Calculated properties

| Compound | Case | Theory | Remark | Result |
|---|---|---|---|---|
| H interstitial in amorphous In-Ga-Zn-O (In:Ga:Zn = 2:1:2) | simulation cell of 161 atoms, sample ID 1, Fermi level at the conduction band bottom, energies vs. ½H$_{2}$ | r2SCAN | a learned potential made the glass; not checked against measurements; the trap may ionise in a larger cell; includes a lasting rearrangement of the glass | minimum formation energy across sites in the -1 charge state (O–H configuration with two electrons trapped nearby) 0.48 eV |
| a-SiO$_{2}$ between two Mo(110) contacts (1.8 extra O/nm²) | Si atom (bonded to 4 O at 1.60 to 1.62 Å; 5.2 Å into the amorphous SiO2 from the electrode's outer plane) in a stack | r²SCAN ΔSCF | atoms' shifts narrowly missed their lab check; one small model of the interface; the stack has a lower, rebuilt form; the oxide's binding energies are probably too high | Si 2p core-electron binding energy (CEBE) from the Fermi level, with one-line calibration to experiment 103.68 eV |